{"formula": "gaseous PtBr4", "case": "name: platinum tetrabromide", "xc": "binary-encounter-Bethe (BEB) theory on G0W0 levels//ωB97X-D3(BJ)", "remark": "not checked against measurements; a ground state's spin is unsure", "maximum total ionisation cross section by electron impact [Å²]": 23.6, "electron kinetic energy at the ionisation cross-section peak (E_peak) [eV]": 62}
{"formula": "gaseous GaMe2(dmae)", "case": "name: (2-dimethylaminoethoxo)dimethylgallium", "xc": "binary-encounter-Bethe (BEB) theory on Hartree-Fock orbitals with an ωB97M-V threshold", "remark": "this method missed its lab check", "maximum total ionisation cross section by electron impact [Å²]": 22.3}
{"formula": "gaseous GaMe2(SMe)", "case": "name: (methanethiolato)dimethylgallium", "xc": "binary-encounter-Bethe (BEB) theory on G0W0 levels//ωB97X-D3(BJ)", "remark": "this method missed its lab check", "maximum total ionisation cross section by electron impact [Å²]": 17.0}
{"formula": "gaseous Ta(SH)2", "case": "name: bis(sulfanyl)tantalum", "xc": "binary-encounter-Bethe (BEB) theory on G0W0 levels//ωB97X-D3(BJ)", "remark": "not checked against measurements; a ground state's spin is unsure", "maximum total ionisation cross section by electron impact [Å²]": 15.0, "electron kinetic energy at the ionisation cross-section peak (E_peak) [eV]": 58}
{"formula": "gaseous YCp2(SiH3)", "case": "name: bis(cyclopentadienyl)(silyl)yttrium", "xc": "binary-encounter-Bethe (BEB) theory on G0W0 levels//ωB97X-D3(BJ)", "remark": "not checked against measurements", "maximum total ionisation cross section by electron impact [Å²]": 34.0, "electron kinetic energy at the ionisation cross-section peak (E_peak) [eV]": 66}
{"formula": "gaseous WMe4", "case": "name: tetramethyltungsten", "xc": "binary-encounter-Bethe (BEB) theory on G0W0 levels//ωB97X-D3(BJ)", "remark": "not checked against measurements", "maximum total ionisation cross section by electron impact [Å²]": 20.7, "electron kinetic energy at the ionisation cross-section peak (E_peak) [eV]": 66}
{"formula": "gaseous AsMe2Ph", "case": "name: dimethyl(phenyl)arsine", "xc": "binary-encounter-Bethe (BEB) theory on Hartree-Fock orbitals with an ωB97M-V threshold", "remark": "this method missed its lab check", "maximum total ionisation cross section by electron impact [Å²]": 22.4}
{"formula": "gaseous MeNH2", "case": "name: methylamine", "xc": "binary-encounter-Bethe (BEB) theory on G0W0 levels//ωB97X-D3(BJ)", "remark": "this method missed its lab check", "maximum total ionisation cross section by electron impact [Å²]": 6.03}
{"formula": "gaseous Zn(SMe)", "case": "name: (methanethiolato)zinc", "xc": "binary-encounter-Bethe (BEB) theory on Hartree-Fock orbitals with an ωB97M-V threshold", "remark": "this method missed its lab check", "maximum total ionisation cross section by electron impact [Å²]": 10.1}
{"formula": "gaseous AlCl2Br", "case": "name: bromodichloroaluminium", "xc": "binary-encounter-Bethe (BEB) theory on Hartree-Fock orbitals with an ωB97M-V threshold", "remark": "this method missed its lab check", "maximum total ionisation cross section by electron impact [Å²]": 12.1}
{"formula": "gaseous Fe(acac)2", "case": "name: bis(acetylacetonato)iron", "xc": "binary-encounter-Bethe (BEB) theory on G0W0 levels//ωB97X-D3(BJ)", "remark": "not checked against measurements", "maximum total ionisation cross section by electron impact [Å²]": 35.4, "electron kinetic energy at the ionisation cross-section peak (E_peak) [eV]": 83}
{"formula": "gaseous Sn(OEt)4", "case": "name: tetraethoxotin", "xc": "binary-encounter-Bethe (BEB) theory on G0W0 levels//ωB97X-D3(BJ)", "remark": "this method missed its lab check", "maximum total ionisation cross section by electron impact [Å²]": 34.2}
{"formula": "gaseous GeFI", "case": "name: fluoroiodogermylene", "xc": "binary-encounter-Bethe (BEB) theory on G0W0 levels//ωB97X-D3(BJ)", "remark": "this method missed its lab check", "maximum total ionisation cross section by electron impact [Å²]": 9.86}
{"formula": "gaseous TiFCl2", "case": "name: dichlorofluorotitanium", "xc": "binary-encounter-Bethe (BEB) theory on G0W0 levels//ωB97X-D3(BJ)", "remark": "not checked against measurements", "maximum total ionisation cross section by electron impact [Å²]": 11.1, "electron kinetic energy at the ionisation cross-section peak (E_peak) [eV]": 78}
{"formula": "gaseous TaF4(OSiMe3)", "case": "name: tetrafluoro(trimethylsiloxo)tantalum", "xc": "binary-encounter-Bethe (BEB) theory on G0W0 levels//ωB97X-D3(BJ)", "remark": "not checked against measurements", "maximum total ionisation cross section by electron impact [Å²]": 21.4, "electron kinetic energy at the ionisation cross-section peak (E_peak) [eV]": 92}
{"formula": "gaseous SbEt", "case": "name: ethylantimony", "xc": "binary-encounter-Bethe (BEB) theory on G0W0 levels//ωB97X-D3(BJ)", "remark": "this method missed its lab check", "maximum total ionisation cross section by electron impact [Å²]": 11.5}
{"formula": "gaseous Ir(EtCp)(C2H4)", "case": "name: (ethylcyclopentadienyl)(ethylene)iridium", "xc": "binary-encounter-Bethe (BEB) theory on G0W0 levels//ωB97X-D3(BJ)", "remark": "not checked against measurements", "maximum total ionisation cross section by electron impact [Å²]": 32.6, "electron kinetic energy at the ionisation cross-section peak (E_peak) [eV]": 69}
{"formula": "gaseous SiF2(NCO)", "case": "name: difluoro(isocyanato)silicon", "xc": "binary-encounter-Bethe (BEB) theory on G0W0 levels//ωB97X-D3(BJ)", "remark": "this method missed its lab check", "maximum total ionisation cross section by electron impact [Å²]": 9.11}
{"formula": "gaseous B(CF3)", "case": "name: (trifluoromethyl)boron", "xc": "binary-encounter-Bethe (BEB) theory on Hartree-Fock orbitals with an ωB97M-V threshold", "remark": "this method missed its lab check", "maximum total ionisation cross section by electron impact [Å²]": 5.94}
{"formula": "gaseous Co(O)H2", "case": "name: dihydridooxocobalt", "xc": "binary-encounter-Bethe (BEB) theory on G0W0 levels//ωB97X-D3(BJ)", "remark": "not checked against measurements; a species has a lower, rearranged form", "maximum total ionisation cross section by electron impact [Å²]": 6.07, "electron kinetic energy at the ionisation cross-section peak (E_peak) [eV]": 107}
{"formula": "gaseous Ag(CO)", "case": "name: carbonylsilver", "xc": "binary-encounter-Bethe (BEB) theory on G0W0 levels//ωB97X-D3(BJ)", "remark": "not checked against measurements", "maximum total ionisation cross section by electron impact [Å²]": 9.18, "electron kinetic energy at the ionisation cross-section peak (E_peak) [eV]": 81}
{"formula": "gaseous GeH3(NCO)", "case": "name: (isocyanato)germane", "xc": "binary-encounter-Bethe (BEB) theory on Hartree-Fock orbitals with an ωB97M-V threshold", "remark": "this method missed its lab check", "maximum total ionisation cross section by electron impact [Å²]": 8.14}
{"formula": "gaseous CMe", "case": "name: methylcarbon", "xc": "binary-encounter-Bethe (BEB) theory on Hartree-Fock orbitals with an ωB97M-V threshold", "remark": "this method missed its lab check", "maximum total ionisation cross section by electron impact [Å²]": 4.96}
{"formula": "gaseous GeH3(OtBu)", "case": "name: (tert-butoxy)germane", "xc": "binary-encounter-Bethe (BEB) theory on G0W0 levels//ωB97X-D3(BJ)", "remark": "this method missed its lab check", "maximum total ionisation cross section by electron impact [Å²]": 17.8}
{"formula": "gaseous IrCp(NCMe)", "case": "name: (acetonitrile)(cyclopentadienyl)iridium", "xc": "binary-encounter-Bethe (BEB) theory on Hartree-Fock orbitals with an ωB97M-V threshold", "remark": "not checked against measurements", "maximum total ionisation cross section by electron impact [Å²]": 22.4, "electron kinetic energy at the ionisation cross-section peak (E_peak) [eV]": 76}
{"formula": "gaseous AlMe2(vinyl)", "case": "name: dimethyl(vinyl)aluminium", "xc": "binary-encounter-Bethe (BEB) theory on G0W0 levels//ωB97X-D3(BJ)", "remark": "this method missed its lab check", "maximum total ionisation cross section by electron impact [Å²]": 15.2}
{"formula": "gaseous GaMe2(OiPr)", "case": "name: isopropoxodimethylgallium", "xc": "binary-encounter-Bethe (BEB) theory on Hartree-Fock orbitals with an ωB97M-V threshold", "remark": "this method missed its lab check", "maximum total ionisation cross section by electron impact [Å²]": 18.2}
{"formula": "gaseous HfOBr2", "case": "name: dibromooxohafnium", "xc": "binary-encounter-Bethe (BEB) theory on G0W0 levels//ωB97X-D3(BJ)", "remark": "not checked against measurements", "maximum total ionisation cross section by electron impact [Å²]": 14.1, "electron kinetic energy at the ionisation cross-section peak (E_peak) [eV]": 68}
{"formula": "gaseous SnBrI2", "case": "name: bromodiiodotin", "xc": "binary-encounter-Bethe (BEB) theory on G0W0 levels//ωB97X-D3(BJ)", "remark": "this method missed its lab check", "maximum total ionisation cross section by electron impact [Å²]": 19.7}
{"formula": "gaseous LaCl3(NMe3)", "case": "name: trichloro(trimethylamine)lanthanum", "xc": "binary-encounter-Bethe (BEB) theory on G0W0 levels//ωB97X-D3(BJ)", "remark": "not checked against measurements", "maximum total ionisation cross section by electron impact [Å²]": 27.0, "electron kinetic energy at the ionisation cross-section peak (E_peak) [eV]": 70}
{"formula": "gaseous pyrrole", "xc": "binary-encounter-Bethe (BEB) theory on G0W0 levels//ωB97X-D3(BJ)", "remark": "this method missed its lab check", "maximum total ionisation cross section by electron impact [Å²]": 12.1}
{"formula": "gaseous NiMe2(cod)", "case": "name: (1,5-cyclooctadiene)dimethylnickel", "xc": "binary-encounter-Bethe (BEB) theory on G0W0 levels//ωB97X-D3(BJ)", "remark": "not checked against measurements", "maximum total ionisation cross section by electron impact [Å²]": 32.7, "electron kinetic energy at the ionisation cross-section peak (E_peak) [eV]": 78}